DFT results

With r²SCAN+U, we obtain for NiWO(PO4)2 [Pnma] (remark: the magnetic order is undecided) a largest atom-resolved magnetic moment of 1.71 μ_B, a saturation magnetisation μ_0M_s of 0.14 T and a lowest energy among non-FM spin configurations, referenced to FM of 0.0 meV per magnetic atom.
Calculations on dinickel trioxide [C2/m] with DFT-HSE06 yield a largest atom-resolved magnetic moment of 1.68 μ_B, a saturation magnetisation μ_0M_s of 0.00 T and a lowest energy among non-FM spin configurations, referenced to FM of -63 meV per magnetic atom.
Calculations on Ag2CuO4 [P-1] with r²SCAN+U yield a largest atom-resolved magnetic moment of 0.57 μ_B, a saturation magnetisation μ_0M_s of 0.00 T and a lowest energy among non-FM spin configurations, referenced to FM of -7 meV per magnetic atom.
Calculations on WMo2O6 [P-31m] with r²SCAN+U yield a largest atom-resolved magnetic moment of 1.60 μ_B, a saturation magnetisation μ_0M_s of 0.00 T and a lowest energy among non-FM spin configurations, referenced to FM of -377 meV per magnetic atom.
With DFT-r2SCAN, we obtain for NdScCr2B8 [Amm2] (remark: 4f moments left out) a largest atom-resolved magnetic moment of 1.70 μ_B, a saturation magnetisation μ_0M_s of 0.00 T, a Fermi-level spin polarization magnitude of 0.00 % and a lowest energy among non-FM spin configurations, referenced to FM of -231.8 meV per magnetic atom.
Calculations on Gd2Be3W2O12 [I41/acd] with DFT-r2SCAN (remark: the magnetic order is undecided) yield a largest atom-resolved magnetic moment of 6.85 μ_B, a saturation magnetisation μ_0M_s of 0.00 T and a lowest energy among non-FM spin configurations, referenced to FM of 0.0 meV per magnetic atom.
Calculations on iron(II) aluminate [I41/amd] with r²SCAN+U yield a largest atom-resolved magnetic moment of 3.31 μ_B, a saturation magnetisation μ_0M_s of 0.00 T and a lowest energy among non-FM spin configurations, referenced to FM of -15 meV per magnetic atom.
Calculations on Ti4O5 [I4/m] with r²SCAN+U yield a largest atom-resolved magnetic moment of 0.88 μ_B, a saturation magnetisation μ_0M_s of 0.00 T and a lowest energy among non-FM spin configurations, referenced to FM of -256.1 meV per magnetic atom.
Calculations on Ni4(AsO4)(PO4)F2 [P21/c] with r²SCAN+U (remark: the magnetic order is undecided) yield a largest atom-resolved magnetic moment of 1.73 μ_B, a saturation magnetisation μ_0M_s of 0.13 T and a lowest energy among non-FM spin configurations, referenced to FM of -7.9 meV per magnetic atom.
With DFT-r2SCAN, we obtain for Pa2Fe3Co [P63/mmc] a largest atom-resolved magnetic moment of 2.43 μ_B, a saturation magnetisation μ_0M_s of 0.74 T, a Fermi-level spin polarization magnitude of 32 % and a lowest energy among non-FM spin configurations, referenced to FM of 11 meV per magnetic atom.
With r²SCAN+rVV10, we obtain for TiSBr [Pmmn] a largest atom-resolved magnetic moment of 0.51 μ_B, a saturation magnetisation μ_0M_s of 0.00 T, a Fermi-level spin polarization magnitude of 0.00 % and a lowest energy among non-FM spin configurations, referenced to FM of -13 meV per magnetic atom.
With r²SCAN+U, we obtain for NiZr(BO3)2 [R-3] a largest atom-resolved magnetic moment of 1.74 μ_B, a saturation magnetisation μ_0M_s of 0.00 T and a lowest energy among non-FM spin configurations, referenced to FM of -1 meV per magnetic atom.
Calculations on BaNb3O8 [Amm2] with DFT-r2SCAN (remark: the magnetic order is undecided) yield a largest atom-resolved magnetic moment of 0.12 μ_B, a saturation magnetisation μ_0M_s of 0.04 T, a Fermi-level spin polarization magnitude of 27 % and a lowest energy among non-FM spin configurations, referenced to FM of 2 meV per magnetic atom.
With DFT-r2SCAN, we obtain for AgUS3 [Pnma] a largest atom-resolved magnetic moment of 1.25 μ_B, a saturation magnetisation μ_0M_s of 0.00 T and a lowest energy among non-FM spin configurations, referenced to FM of -12 meV per magnetic atom.
With r²SCAN+U, we obtain for AlMoO2(OH)2 [P21] a largest atom-resolved magnetic moment of 1.71 μ_B, a saturation magnetisation μ_0M_s of 0.00 T and a lowest energy among non-FM spin configurations, referenced to FM of -22 meV per magnetic atom.
Calculations on Rb2FeGeO4 [I-4] with r²SCAN+U yield a largest atom-resolved magnetic moment of 3.36 μ_B, a saturation magnetisation μ_0M_s of 0.00 T and a lowest energy among non-FM spin configurations, referenced to FM of -2 meV per magnetic atom.
Calculations on Na3V5O12 [Ia-3d] with r²SCAN+U yield a largest atom-resolved magnetic moment of 1.48 μ_B, a saturation magnetisation μ_0M_s of 0.20 T and a lowest energy among non-FM spin configurations, referenced to FM of 4 meV per magnetic atom.
Calculations on Cu2Pd3O5 [P42/m] with r²SCAN+U yield a largest atom-resolved magnetic moment of 0.63 μ_B, a saturation magnetisation μ_0M_s of 0.00 T and a lowest energy among non-FM spin configurations, referenced to FM of -36 meV per magnetic atom.
With r²SCAN+U, we obtain for V2O3F [P4/m] a largest atom-resolved magnetic moment of 1.45 μ_B, a saturation magnetisation μ_0M_s of 0.46 T and a lowest energy among non-FM spin configurations, referenced to FM of 7 meV per magnetic atom.
Calculations on Ni10Si2AsO16 [R-3m] with r²SCAN+U (remark: the magnetic order is undecided) yield a largest atom-resolved magnetic moment of 1.68 μ_B, a saturation magnetisation μ_0M_s of 0.31 T, a Fermi-level spin polarization magnitude of 0.00 % and a lowest energy among non-FM spin configurations, referenced to FM of -34 meV per magnetic atom.
Calculations on rhombohedral perovskite LaCuO3 with DFT-r2SCAN yield a largest atom-resolved magnetic moment of 0.71 μ_B, a saturation magnetisation μ_0M_s of 0.00 T and a lowest energy among non-FM spin configurations, referenced to FM of -89.8 meV per magnetic atom.
Calculations on LaNi3O6 [C2/m] with r²SCAN+U yield a largest atom-resolved magnetic moment of 0.99 μ_B, a saturation magnetisation μ_0M_s of 0.00 T and a lowest energy among non-FM spin configurations, referenced to FM of -4 meV per magnetic atom.
Calculations on CoMnSe2 [I-42d] with HSEsol yield a largest atom-resolved magnetic moment of 4.34 μ_B, a saturation magnetisation μ_0M_s of 0.25 T and a lowest energy among non-FM spin configurations, referenced to FM of -125 meV per magnetic atom.
With r²SCAN+U, we obtain for CoGeNb2O8 [C2/m] a largest atom-resolved magnetic moment of 2.59 μ_B, a saturation magnetisation μ_0M_s of 0.00 T and a lowest energy among non-FM spin configurations, referenced to FM of -6 meV per magnetic atom.